[ωB97M-V/SMD//B3LYP-D4 with no outer waters] [Al(C3H2O4)(OH)(H2O)3]⁰(aq), octahedral, singlet, ligand bound by 2 carboxyl O; ligand, in any protonation state: malonate: orbital energy of the HOMO = -9.988 eV, lowest unoccupied MO energy (orbital may be spatially diffuse) = 0.521 eV, continuum solvation energy = -233.1 kJ/mol, dipole moment = 15.63 D